DFT results

* cubic RbCdCl3 (Pm-3m): MACE-MPA-0 (machine-learned potential) Hill-averaged shear modulus GH 10.86 GPa, Young's modulus (Voigt–Reuss–Hill average) 28.49 GPa, second-order elastic constant C11 45.07 GPa, second-order elastic constant C12 15.31 GPa, second-order elastic constant C44 8.77 GPa, Poisson's ratio (Voigt–Reuss–Hill average) 0.312
* AgK5O2Se (P4/mmm), fixed K5AgO2Po cell: PBEsol Hill-averaged shear modulus GH 10.50 GPa, Young's modulus (Voigt–Reuss–Hill average) 26.42 GPa, second-order elastic constant C11 34.36 GPa, second-order elastic constant C12 5.07 GPa, second-order elastic constant C13 10.61 GPa
* Fe2Pt3Pd7 (C2/m), on the lattice of Fe2Pt3Ni7: EAM (force field) Hill-averaged shear modulus GH 85.59 GPa, Young's modulus (Voigt–Reuss–Hill average) 242.6 GPa, Poisson's ratio (Voigt–Reuss–Hill average) 0.417, polycrystalline longitudinal elastic wave velocity vl 5.904 km s⁻¹, S-wave velocity of the polycrystalline material 2.224 km s⁻¹, Debye temperature derived from elastic moduli 332.6 K
* CuNiCo (P3m1): MACE-MPA-0 (machine-learned potential) Hill-averaged shear modulus GH 80.06 GPa, Young's modulus (Voigt–Reuss–Hill average) 207.9 GPa, energy relative to the P4/nmm phase 94.17 meV atom⁻¹, Poisson's ratio (Voigt–Reuss–Hill average) 0.299, polycrystalline longitudinal elastic wave velocity vl 5.596 km s⁻¹, S-wave velocity of the polycrystalline material 2.998 km s⁻¹
* Ga5N2P2As (C2221): PET-OMat-S+D3(BJ) (machine-learned potential) Hill-averaged shear modulus GH 55.49 GPa, Young's modulus (Voigt–Reuss–Hill average) 140.8 GPa, ω_max(Γ) of the simulation cell 536.8 cm⁻¹, total energy with respect to the Imm2-ordered phase -0.494 meV atom⁻¹, Poisson's ratio (Voigt–Reuss–Hill average) 0.269, HV (empirical estimate) 8.379 GPa
* La8AsP3Sb4 (I4/mmm): PBEsol Hill-averaged shear modulus GH 36.85 GPa, Young's modulus (Voigt–Reuss–Hill average) 92.91 GPa, second-order elastic constant C11 111.3 GPa, second-order elastic constant C12 63.91 GPa, second-order elastic constant C13 18.84 GPa, second-order elastic constant C33 156.2 GPa
* Pd3O8 (R-3): MACE-MPA-0 (machine-learned potential) Hill-averaged shear modulus GH 31.84 GPa, Young's modulus (Voigt–Reuss–Hill average) 85.14 GPa, second-order elastic constant C11 158.3 GPa, second-order elastic constant C12 81.89 GPa, second-order elastic constant C13 54.49 GPa, second-order elastic constant C33 108.9 GPa
* C5H8BrIN2OTe (P-1): r2SCAN+D3(BJ) Hill-averaged shear modulus GH 5.84 GPa, Young's modulus (Voigt–Reuss–Hill average) 15.21 GPa, Poisson's ratio (Voigt–Reuss–Hill average) 0.302
* CaGa2GeO6 (R-3): r²SCAN Hill-averaged shear modulus GH 68.12 GPa, Young's modulus (Voigt–Reuss–Hill average) 173.3 GPa, second-order elastic constant C11 324.7 GPa, second-order elastic constant C12 111.3 GPa, second-order elastic constant C13 48.94 GPa
* SnAg2Pd3 (Cmmm): PET-OMat-S (machine-learned potential) Hill-averaged shear modulus GH 41.01 GPa, Young's modulus (Voigt–Reuss–Hill average) 110.5 GPa, Poisson's ratio (Voigt–Reuss–Hill average) 0.348, polycrystalline longitudinal elastic wave velocity vl 4.057 km s⁻¹, S-wave velocity of the polycrystalline material 1.961 km s⁻¹, Debye temperature derived from elastic moduli 255.4 K
* MgZrTe2 (P63/mmc): SOGGA11 Hill-averaged shear modulus GH 33.57 GPa, Young's modulus (Voigt–Reuss–Hill average) 86.56 GPa, second-order elastic constant C11 100.1 GPa, second-order elastic constant C12 43.16 GPa, second-order elastic constant C13 55.02 GPa
* Ca4As2BrI (R-3m): PET-MAD-S 1.6 (machine-learned potential) Hill-averaged shear modulus GH 20.72 GPa, Young's modulus (Voigt–Reuss–Hill average) 51.49 GPa, second-order elastic constant C11 65.69 GPa, second-order elastic constant C12 21.12 GPa, second-order elastic constant C13 19.27 GPa, second-order elastic constant C33 51.71 GPa
* CaPbGe2O6 (Fm-3m): MACE-MPA-0 (machine-learned potential) Hill-averaged shear modulus GH 99.52 GPa, Young's modulus (Voigt–Reuss–Hill average) 250.4 GPa, second-order elastic constant C11 257.5 GPa, second-order elastic constant C12 130.3 GPa, second-order elastic constant C44 134.4 GPa, Poisson's ratio (Voigt–Reuss–Hill average) 0.258
* InScSe2 (R-3m): SevenNet-0 (machine-learned potential) Hill-averaged shear modulus GH 17.87 GPa, Young's modulus (Voigt–Reuss–Hill average) 46.39 GPa, second-order elastic constant C11 59.78 GPa, second-order elastic constant C12 19.03 GPa, second-order elastic constant C13 28.44 GPa, second-order elastic constant C33 81.21 GPa
* SnCuPd2 (P4/mmm): PET-OMat-S (machine-learned potential) Hill-averaged shear modulus GH 45.47 GPa, Young's modulus (Voigt–Reuss–Hill average) 122.6 GPa, second-order elastic constant C11 172.1 GPa, second-order elastic constant C12 106.8 GPa, second-order elastic constant C13 117.4 GPa, second-order elastic constant C33 182.6 GPa
* MoW2Si2 (P4/mbm): HSE06 Hill-averaged shear modulus GH 104.7 GPa, Young's modulus (Voigt–Reuss–Hill average) 278.0 GPa, second-order elastic constant C11 362.6 GPa, second-order elastic constant C12 240.3 GPa, second-order elastic constant C13 213.4 GPa, second-order elastic constant C33 357.9 GPa